{"formula": "Ag₃CoCu₂", "sg": "C2/m, No. 12", "xc": "PBEsol", "remark": "without LO-TO splitting", "highest zone-center phonon frequency [cm⁻¹]": 240}
{"formula": "Se₅Te", "sg": "C2, No. 5", "xc": "PBEsol", "remark": "without LO-TO splitting", "highest zone-center phonon frequency [cm⁻¹]": 205}
{"formula": "BiInSn", "sg": "I4mm, No. 107", "xc": "PET-OMat-S (machine-learned potential)", "remark": "without LO-TO splitting", "highest zone-center phonon frequency [cm⁻¹]": 101}
{"formula": "Co₅FeZr₆", "sg": "Cmmm, No. 65", "xc": "PET-OMat-S (machine-learned potential)", "remark": "without LO-TO splitting", "highest zone-center phonon frequency [cm⁻¹]": 237}
{"formula": "N₆Y₅Zr", "sg": "C2/m, No. 12", "xc": "PBEsol", "remark": "without LO-TO splitting", "highest zone-center phonon frequency [cm⁻¹]": 562}
{"formula": "As₂AuCs₅", "sg": "R3̄m, No. 166", "xc": "PET-OMat-S (machine-learned potential)", "remark": "without LO-TO splitting", "highest zone-center phonon frequency [cm⁻¹]": 172}
{"formula": "Ge₂In₃Mg₃Ni", "sg": "P6̄2m, No. 189", "xc": "PBEsol", "remark": "without LO-TO splitting", "highest zone-center phonon frequency [cm⁻¹]": 209}
{"formula": "CaGaGeRh₂", "sg": "P4/nmm, No. 129", "xc": "PET-OMAD-S (machine-learned potential)", "remark": "without LO-TO splitting", "highest zone-center phonon frequency [cm⁻¹]": 265}
{"formula": "Y5NiSe4", "sg": "I4/m", "xc": "PBEsol", "remark": "without LO-TO splitting", "highest zone-center phonon frequency [cm⁻¹]": 206}
{"formula": "CoNi₂Pd", "sg": "I4̄m2, No. 119", "xc": "EAM (force field)", "remark": "without LO-TO splitting", "highest zone-center phonon frequency [cm⁻¹]": 279}
{"formula": "B₂Co₂Mg", "sg": "I4/mmm, No. 139", "xc": "SevenNet-l3i5 (machine-learned potential)", "remark": "without LO-TO splitting", "highest zone-center phonon frequency [cm⁻¹]": 491}
{"formula": "SScZr", "sg": "P4/nmm, No. 129", "xc": "MACE-MPA-0 (machine-learned potential)", "remark": "without LO-TO splitting", "highest zone-center phonon frequency [cm⁻¹]": 277}